DFT results

HSE06 predicts that Zr<sub>i</sub> diffusion in zincblende GaSb (F-43m, no. 216) (+1 charge state, unpaired electrons: 3) (remark: If the spin changes on the way, to 1 unpaired electrons, the barrier in r2SCAN could be as low as 1.47 eV) has an E<sub>m</sub> (3D) of 2.02 eV.
HSE06 predicts that N migration by the vacancy mechanism in SnO (tetragonal, on O's site, paired with a vacancy of O, charge +1) (remark: this method missed its lab check) has a ΔE<sub>m</sub> for migration in the (0 0 1) plane of 1.20 eV.
HSE06 on a learned potential's paths predicts that zinc vacancy hopping in ordered Cd<sub>0.5</sub>Zn<sub>0.5</sub>Te (P-4m2, no. 115) (ion charge: 2, path: the easiest) has an activation energy for migration of 1.34 eV.
r²SCAN predicts that La<sub>i</sub> diffusion in wurtzite GaN (P6<sub>3</sub>mc, no. 186) (+3 charge state) (remark: In r2SCAN a form with the displaced host atom further from the guest, or the host further rearranged, lies up to 0.8 eV below the lowest compact form) has a ΔE<sub>m</sub> for migration in the (0 0 1) plane of 0.86 eV and an upper limit of the migration energy for three-dimensional diffusion of 1.40 eV.
HSE06 gives Ta migration by the interstitial mechanism in ZrO2 (P21/c) (monoclinic, charge +5) (remark: The lowest form's or the saddle's largest moves, in the smaller cell and then in HSE06, add up to over 0.8 Å, so HSE06's value is less sure) a migration energy (E<sub>m</sub>) parallel to [1 0 1] of 2.10 eV.
HSE06 predicts that Al migration by the interstitial mechanism in Si3N4 (P63/m) (β-phase, charge +3) has a migration energy (E<sub>m</sub>) parallel to [0 0 1] of 0.24 eV.
r²SCAN predicts that lithium vacancy hopping in rocksalt LiI (-1 charge state) has a migration energy for a nearest-neighbour jump of 4.26 Å of 0.27 eV.
r2SCAN on a learned potential's paths gives Sn migration by the interstitial mechanism in SnTa2O6 (C2/c) (charge: 2, path: the easiest) an activation energy for migration of 0.82 eV.
r²SCAN gives Br<sub>i</sub> diffusion in zincblende GaAs (F-43m, no. 216) (+1 charge state) an E<sub>m</sub> (3D) of 1.13 eV.
RPA+ on HSE06's orbitals gives the magnesium–vacancy pair moving on the scandium sublattice in bixbyite Sc<sub>2</sub>O<sub>3</sub> (-4 charge state) (remark: The guest and the vacancy have formal charges of one sign, so they may repel, and be kept together only by the definition; this method missed its lab check) an E<sub>m</sub> (3D) of 2.54 eV.
r²SCAN gives the cobalt–vacancy pair moving on the tungsten sublattice in bcc W (Im-3m, no. 229) an E<sub>m</sub> (3D) of 1.84 eV, a highest transition-state energy among solute hops of 0.92 eV, an activation energy of diffusion of 5.36 eV, a vacancy formation energy E<sub>f</sub> of 3.67 eV and an impurity-vacancy binding energy (positive for attraction) of 0.15 eV. As measured, W (phase not stated) has an activation energy of diffusion of 418 kJ/mol (for Co, 1365 to 1533 K).
r²SCAN gives the antimony–vacancy pair moving on the silicon sublattice in 4H-SiC (-2 charge state, unpaired electrons: 1) (remark: this method missed its lab check) an activation energy for migration at least along [1 2 0] of 2.83 eV.
RPA+ on r2SCAN's orbitals gives Ag<sub>i</sub> diffusion in tetragonal SrTiO<sub>3</sub> (+2 charge state, unpaired electrons: 1) (remark: The program warned of lost_moment; this method missed its lab check) an E<sub>m</sub> (3D) of 2.07 eV.
HSE06 predicts that K migration by the interstitial mechanism in TiO2 (I41/amd) (anatase, charge +1) has an E<sub>m</sub> (3D) of 0.71 eV.
RPA+ on r2SCAN's orbitals gives Cu migration by the interstitial mechanism in LaAlO3 (rhombohedral, charge +2, unpaired electrons: 1) (remark: this method missed its lab check) an E<sub>m</sub> (3D) of 2.17 eV.
HSE06 on a learned potential's paths gives Mg<sub>i</sub> diffusion in Mg<sub>2</sub>C<sub>3</sub> (C2/m, no. 12) (ion charge: 2, path: the easiest) an activation energy for migration of 0.44 eV.